Computed values

We ran scalar-relativistic PBE0 on a single gas-phase pair of neutral B and Ge atoms (lowest electronic state found, head-on collision, by centre-of-mass energy) (remark: not checked against measurements) and found that its r_min(E = 1000 eV) is 0.3387 Å and its r_min(E = 3000 eV) is 0.2054 Å.

When a single gas-phase pair of neutral Ba and W atoms (lowest electronic state found, head-on collision, by centre-of-mass energy) is calculated with scalar-relativistic CCSD(T) (remark: not checked against measurements; lacks spin-orbit coupling, which matters here), the r_min(E = 10 eV) is 1.783 Å, the r_min(E = 30 eV) is 1.555 Å and the r_min(E = 100 eV) is 1.273 Å.